Computed values

trigonal Fe₃Co₂Mn in No. 164, (101̄0)-plane biaxial strain: -1%
functional: MEAM (force field)
energy relative to the unstrained cell: 2.342 meV/atom
mean in-plane stress, positive in tension: -3.213 GPa

Cs4HfSnCl12 in R-3m, -3% biaxial strain in the (10-10) plane
functional: PBEsol
energy relative to the unstrained cell: 4.853 meV/atom
mean in-plane stress, positive in tension: -0.813 GPa

orthorhombic Rb₂NiTe₂ in No. 71, +1% [010] uniaxial strain
functional: PBE
energy relative to the unstrained cell: 0.295 meV/atom
uniaxial stress, positive in tension: 0.270 GPa

rock-salt ZnO in Fm-3m, -3% biaxial strain in the (110) plane, other dimensions held
functional: PBE
energy relative to the unstrained cell: 24.21 meV/atom
mean in-plane stress, positive in tension: -13.19 GPa

MgHgZn2S4 in P3m1, +2.4% biaxial strain in the (0001) plane, other dimensions held
functional: PBE
energy relative to the unstrained cell: 9.723 meV/atom
mean in-plane stress, positive in tension: 2.886 GPa

monoclinic CdZn₃S₃Se in No. 6, (001)-plane biaxial strain: +1%
functional: Stillinger-Weber (force field)
energy relative to the unstrained cell: 1.756 meV/atom
mean in-plane stress, positive in tension: 1.284 GPa

trigonal Sn₂PtSe₆ in No. 164, +2.4% [112̄0] uniaxial strain
functional: PET-MAD-S 1.6+D3(BJ) (machine-learned potential)
energy relative to the unstrained cell: 4.245 meV/atom
uniaxial stress, positive in tension: 2.295 GPa

SnSi4Ge5 in Cm, +4.5% uniaxial strain along [001], other dimensions held
functional: PBE
remark: doubtful
energy relative to the unstrained cell: 20.05 meV/atom

monoclinic Na₃BS₃ in No. 15, +1.5% shear, axes [001] and [010]
functional: PBEsol
energy relative to the unstrained cell: 0.139 meV/atom
shear stress: 0.147 GPa

Ba2H6CoO6 in P21/c, +3.6% biaxial strain in the (010) plane, other dimensions held
functional: SevenNet-l3i5 (machine-learned potential)
energy relative to the unstrained cell: 5.383 meV/atom
mean in-plane stress, positive in tension: 2.096 GPa

MgSc2S4 in Fd-3m, +3% biaxial strain in the (001) plane, other dimensions held
functional: PBEsol
energy relative to the unstrained cell: 17.52 meV/atom
mean in-plane stress, positive in tension: 4.301 GPa

rhombohedral SrHfCO in No. 160, (0001)-plane biaxial strain: -0.8%
functional: PET-OMat-S (machine-learned potential)
energy relative to the unstrained cell: 1.721 meV/atom
mean in-plane stress, positive in tension: -2.404 GPa